A surface O atom (bonded to 3 Ti, and to Ti of the adsorbate; level with the adsorbate-free surface's top heavy atom; one of 3 alike) beside the adsorbed product of the step O-H* + TiCl4 → O-TiCl3* + HCl on TiN(111), with a full layer of O in the places of the next N, and H on one O in three (coverage 1.08 per nm²) was studied in r2SCAN+rVV10 (remark: an idealized termination; the product may have lower forms), where its distance from O to its nearest bonded Ti neighbour equals 2.03 Å, its longest O–Ti bond equals 2.06 Å and its bond length between surface O and adsorbate Ti equals 2.16 Å. Within rev-vdW-DF2, the band of the rock of CH3 bonded to N (the higher in wavenumber of 2 such; 3 modes per cell) at the reacting site after the step O-H* + Hf(NMe2)4 → O-Hf(NMe2)3* + HNMe2 on fully OH-covered Si-face 4H-SiC(0001) surface (one OH on each surface Si) (supercell cross-section 1.0 nm²) (remark: an idealized termination; the product may have lower forms) is found to have an intensity-weighted band centre (harmonic) of 1230 1/cm. gaseous InMe2(acac) (name: (acetylacetonato)dimethylindium) was studied in G0W0@ωB97X-D3(BJ)//ωB97X-D3(BJ), where its IE of occupied level 1, numbered from the top with degenerate levels merged equals 8.6 eV. thermal ALD of Ni on an Ni(111) substrate with sequential NiCp(NO) and HCOOH exposures, NiCp(NO) first (doses: 10 Pa for 2 s then 100 Pa for 10 s, with 5 s purges) was studied in a mean-field microkinetic model on optB88-vdW//rev-vdW-DF2 (worse than guessing on published processes) (remark: this model missed its lab check; the model has no sink for the precursor's carbon, so any that stays limits growth), where its ALD window lower temperature limit, 50–400 °C scan equals 375 °C. Within r²SCAN, a Ga atom (bonded to 4 O; 3.72 Å from the defect) at an O vacancy holding two H (charge +2; as one H on metal and a hydroxyl; the missing O was bonded to 3 Ga; nearest metals Ga at 2.0 Å, Ga at 2.1 Å, Ga at 2.3 Å, Ga at 2.8 Å and Ga at 3.1 Å) in amorphous oxide of In and Ga in the atomic ratio 1:2 (remark: not checked against measurements; a learned potential made the glass; without the cell's charged background, about 0.2 eV higher per unit of positive charge; with the core hole its sign may differ) is found to have a Ga 1s BE shift (initial state only) vs. mean Ga BE of the defect-free film of 0.48 eV and a ΔE_B(Ga 1s, initial state) with respect to the same site in the defect-free cell of 0.34 eV. Within HSE06 ΔSCF on r2SCAN+rVV10 geometries, a surface Hf atom (bonded to 5 O and F; 4.0 Å below the adsorbate-free surface's top heavy atom) beside reacted SiCl4 (split into Cl3Si (on O) and Cl (on Hf)) on F-terminated amorphous HfO2 (6.7 F nm⁻²) (adsorbed at an areal density of 0.84/nm²) (remark: its lab check passed, but had no case like this; one small patch, and a learned potential made the glass; the surface is metastable, as it has a lower form; its calibration, in a metal, may not carry over; other products may be lower; less sure for a transition metal in a compound) is found to have a BE(Hf 4f7/2) relative to E_vac of the surface prior to adsorption (single-line experimental calibration) of 22.57 eV. An O atom (bonded to 2 Ga and 1 Zn; 3.84 Å from the defect) (the lower in coupling of 2 such) at interstitial H (charge +1; as a hydroxyl; nearest metals Ga at 2.4 Å, Ga at 2.5 Å, Ga at 2.9 Å, Ga at 3.0 Å and Ga at 3.0 Å) in amorphous oxide of Ga and Zn in the atomic ratio 5:1 was studied in HSE06 on r2SCAN geometries (remark: such values missed their lab check; a learned potential made the glass), where its C_Q (e²qQ/h) of ¹⁷O equals 4.15 MHz. Interstitial C next to a vacancy of Ti in Al2Ti (space group Cmmm) (with the a axis shorter than b) was studied in PBEsol (remark: not checked against measurements), where its defect formation energy relative to the lowest-energy C site at the Al-rich limit where a native defect becomes spontaneous equals 0.66 eV, its defect formation energy relative to the lowest-energy C site at the Ti-rich limit where a native defect becomes spontaneous equals 2.12 eV and its formation energy relative to the most stable C site, at the midpoint of the chemical potential range equals 1.39 eV. Within r2SCAN+rVV10, the reaction O-H* + Ta(OMe)5 → O-Ta(OMe)4* + MeOH (first ligand exchange) on (101)-oriented alpha-cristobalite SiO2 with a silanol number of 4.9 OH/nm2 (all single silanols) (slab area 1.63 nm² per cell) (remark: not checked against measurements) is found to have an energy change on reactant adsorption (adsorbed minus separated) of -1.48 eV, an energy of the separated products relative to the separated reactants of -0.88 eV, an energy of the separated products relative to the separated reactants for the best site identified of -1.25 eV, a pre-desorption reaction energy E_rxn (vs. separated reactants) of -1.95 eV and a ΔE for desorption of the volatile product of 1.07 eV. Calcium at the aluminum position in sapphire (Al2O3) (charge +1, spin 1, about C1 symmetry, nucleus: O with 3 Al at 1.87 to 1.96 Å, 1 O at 2.13 Å and 1 Ca at 2.16 Å, 2.13 Å from the atom with the most spin) was studied in HSE06, where its ¹⁷O A_iso equals -33.3 MHz, its anisotropic ¹⁷O hyperfine coupling constant b (A∥ = a + 2b) equals -38.9 MHz, its e²qQ/h for ¹⁷O equals -7.47 MHz, its asymmetry parameter of the electric-field-gradient (EFG) tensor equals 0.26, its net unpaired spin inside the atomic Voronoi polyhedron equals 0.468 electrons and its integrated s spin density inside the atomic PAW sphere equals 0.011 electrons. Bromine at the oxygen position in GaInZnO4 (space group R3m) (ordered model, O site with 1 Ga and 3 Zn neighbors, q = +1, defect density 1e20 cm⁻³, without phonon-carrier scattering, isotropic average) was studied in PBEsol (partly with r2SCAN force constants) + T-matrix and Boltzmann transport (remark: the same calculation in r2SCAN missed its lab check on dopants that give free carriers; the real, disordered material conducts heat much less well), where its phonon thermal conductivity at room temperature with the defect's mass mismatch but unchanged force constants equals 21.0 W/mK. Within RPBE//r2SCAN+rVV10, the reaction Sc(CH3COO)3* + 3 H* (on O) → Sc vacancy holding 3 H + Sc(CH3COO)3(g) at a top Sc atom (originally bonded to 5 O) on bare bixbyite Sc2O3(111) (1.67 nm² cell) (remark: not checked against measurements; a state may be metastable) is found to have a desorption energy of the volatile etch product of 2.24 eV. Within HISS, one Cl atom replacing one O atom in amorphous In-Ga-Zn oxide (In:Ga:Zn atomic ratio 5:1:6) (site-averaged value) (remark: a learned potential made the glass; not checked against measurements; some of the neutral vacancies are shallow in r2SCAN, and may ionise in a larger cell) is found to have a Fermi level, counted upwards from the conduction band minimum, at which the ion takes two electrons and parts into a neutral O vacancy and a distant ion (charge +1) of 0.34 eV. An O atom (bonded to 1 In and 2 Zn; 3.49 Å from the defect) at an O vacancy (charge +2; the missing O was bonded to 2 In and 2 Zn; nearest metals Zn at 2.2 Å, Zn at 2.7 Å, In at 2.8 Å, In at 3.0 Å and Zn at 3.1 Å) in amorphous oxide of In and Zn in the atomic ratio 1:2 was studied in r²SCAN (remark: such values missed their lab check; a learned potential made the glass), where its C_Q (e²qQ/h) of ¹⁷O equals 2.79 MHz and its EFG tensor asymmetry equals 0.43. Within HISS, vanadium at the boron position in cubic BAs (overall spin moment 2 μB when the defect charge is 0, 3 μB when it is -1, metastable arrangement when it is -1) is found to have a mass-weighted structural difference ΔQ = (Σ m_i ΔR_i²)^½ between charge states 0 and -1 of 2.90 amu^½ Å and a maximum atomic displacement between charge states 0 and -1 of 0.23 Å. Li on Al's site next to Sc on Al's site in wurtzite AlN (space group P63mc) (charge +1, spin 3/2, about Cs symmetry, nucleus: Al with 4 N at 1.87 to 1.89 Å, 3.81 Å from the atom with the most spin, mean of 2 alike) was studied in HSE06 (remark: the isotropic part lacks core polarization), where its ²⁷Al principal hyperfine constant A_ii (smallest in magnitude) equals -7.92 MHz, its intermediate-magnitude principal value of the ²⁷Al hyperfine tensor equals -8.95 MHz and its ²⁷Al principal hyperfine constant A_ii (largest in magnitude) equals -9.11 MHz. Within rev-vdW-DF2//r2SCAN+rVV10, the etch step (*N)2(*NH)SiF + HF(g) → (*N)(*NH)SiF2 + *NH (HF breaking the Si-N back bond (to *N)) on amorphous Si3N4 terminated with 4.3 F atoms and 4.3 NH groups per nm² (cleavage of the 1.80 Å bond of the Si initially coordinated by F at 1.59 Å and N at 1.69, 1.80 and 1.84 Å, cell area 1.16 nm²) (remark: not checked against measurements; one patch of a glass that a learned potential made; one site of one small amorphous model; the surface is metastable, as it has a lower form) is found to have an energy change on adsorption of the intact reactant (negative if bound) of -0.47 eV and a net energy change from non-interacting reactants to product at the preferred site among those tested of -1.93 eV. Within r²SCAN, sulfur-doped GaP (F-43m) with a dopant concentration of 7.7×10²⁰ atoms/cm³ (3.12% of the phosphorus replaced) (periodic charge-neutral doping, pristine r2SCAN lattice constants, SOC not included) (remark: the same calculation in HSE06 missed its lab check) is found to have an optical mass for the same number of electrons added to the frozen bands of the undoped host of 0.420 m_0 and an unscreened free-carrier plasma energy from rigid filling of the undoped host's conduction bands to the same electron concentration of 1.59 eV. the reaction AlH(MeCp)* → AlH* + (MeCp)* on Al-terminated D023-ZrAl3(110) was studied in r2SCAN+rVV10//rev-vdW-DF2 (remark: this method puts whole depositions too far uphill), where its ΔE_r (each adsorbed species calculated separately) equals 0.21 eV. A Si atom (in H8NSi3; bonded to 3 H and N; Si-N 1.84 Å) of reacted trisilylamine (split into H8NSi3 (on Ga and O) and H (on Ga)) on bare β-Ga2O3(010) (coverage 0.73 per nm²) was studied in r2SCAN ΔSCF on r2SCAN+rVV10 geometries (remark: its lab check passed, but had no case like this; the surface is metastable, as it has a lower form; other products may be lower), where its BE(Si 2p3/2) relative to E_vac of the surface prior to adsorption (single-line experimental calibration) equals 107.59 eV. a three-Ga-backed As dangling-bond trap near the HfO2-on-GaAs(110) interface (1.2 Å into the GaAs from interface 2, the lower (110) face of GaAs against HfO2, total charge 0, reaction: As• + NH3 → As-NH2 + H) was studied in r2SCAN+rVV10 (remark: one path at one site in one model; the released atom ends up bonded, not free; not checked against measurements), where its energy of reaction (final minus initial state) equals 1.92 eV. Within r²SCAN, a-Ga-Zn-O (Ga:Zn = 1:2) containing an Cl_i defect (charge -1, as a chloride ion, with Cl bonded to Zn at 2.29 Å, Zn at 2.59 Å, Zn at 2.78 Å, Zn at 2.79 Å) (remark: a learned potential made the glass) is found to have a highest harmonic vibrational frequency of the defect atoms (host fixed) of 250 1/cm and a Bader effective charge of that Cl of -0.68 e. the step in which adsorbed Al(C2H5)3 and adsorbed RuCl2(CO)3 react to give adsorbed Al(C2H5)3Cl and adsorbed RuCl(CO)3 on Al/Ru-terminated RuAl(110) was studied in harmonic transition-state theory on rev-vdW-DF2 (remark: this method missed its lab check on barriers; the barrier may be too low, as DFT didn't follow the whole path), where its 200 °C forward rate constant per site at unit coverages, log10(k/s⁻¹) equals 1.5, its 300 °C forward rate constant per site at unit coverages, log10(k/s⁻¹) equals 3.4 and its 400 °C forward rate constant per site at unit coverages, log10(k/s⁻¹) equals 4.8. near-interfacial V_O defect with one H atom added, a-Al2O3 on a-SiO2 (1.7 Å into the a-SiO2 from interface 1) was studied in HISS (remark: one site in one model; not checked against measurements), where its energy released on binding a free H atom, with the defect in charge state +1 both before and after equals 4.25 eV, its energy released on binding a free H atom, with the defect in charge state 0 both before and after equals 0.44 eV, its energy released on binding a free H atom, with the Fermi level at mid-gap of amorphous Al2O3 equals 3.83 eV and its E_b(H) at E_F = E_C of a-Al2O3 (vs. free H atom, E_b > 0 means bound) equals 2.46 eV.